Computed values

compound & system & theory & remark & ALD window upper limit (scan range 50–400 °C) [°C] \\
\hline
thermal atomic layer deposition of Ir on Ir(111) using Ir(CH2CHCH2)(CO)3, O2 and CH3OH, pulsed in that order & doses: 10 Pa for 2 s then 100 Pa for 10 s then 100 Pa for 10 s, with 5 s purges & a mean-field microkinetic model on r²SCAN+rVV10//rev-vdW-DF2 (worse than guessing on published processes) & this model missed its lab check; the model has no sink for the precursor's carbon, so any that stays limits growth; no sign that the precursor is stable; near this end, growth that counts as self-limited may still rise with the dose & 300 \\
thermal ALD of Rh on Rh(100) from Rh(acac)(CO)2, then O2 & doses: 10 Pa for 2 s then 100 Pa for 10 s, with 5 s purges, acac: acetylacetonate & a mean-field microkinetic model on RPBE//rev-vdW-DF2 (worse than guessing on published processes) & this model missed its lab check; the model has no sink for the precursor's carbon, so any that stays limits growth; no sign that the precursor is stable; saturation is unsure, as dense layers rebuild the surface; near this end, the outcome rests on a by-product's vapour pressure, which is very unsure; near this end, etching may be this functional's error & 375 \\